Computed values

compound & symmetry & system & functional & remark & result \\
\hline
monoclinic V$_2$GeO$_6$ & C2/m, No. 12 & FM state & DFT-PBEsol & - & mean atomic volume 10.1 Å³/atom \\
rhombohedral Al$_3$CuIr$_3$ & R3m, No. 160 & - & SevenNet-0 (machine-learned potential) & - & E$_{form}$ -0.25 eV per atom \\
triclinic Au$_3$CuNi$_2$Pt$_6$Ir$_4$ & P1, No. 1 & under 1.5 GPa pressure & DFT-PBEsol & - & electronic DOS in a window of about ±0.4 eV centered on the Fermi energy 1.170 states/eV per atom \\
rhombohedral MoSrF$_6$ & R-3m, No. 166 & - & DFT-PBEsol & - & E$_{form}$ -2.97 eV per atom \\
Hf3VNi4 & P4/mmm & - & DFT-PBEsol & - & bulk modulus B 168 GPa \\
RbBaRhF6 & F-43m & - & DFT-r2SCAN & - & electron band mass 2.02 m_0 \\
rhombohedral IrAgCuBr$_6$ & R3, No. 146 & - & optB88-vdW & doubtful: the smearing may have much effect on the result & net magnetization 0.10 μB per atom \\
cubic ZnRh$_2$Nb & Fm-3m, No. 225 & - & LAK & - & electronic DOS in a window of about ±0.2 eV centered on the Fermi energy 0.699 states/eV per atom; mean magnitude of the group velocity on the Fermi surface 3.000 10⁵ m/s \\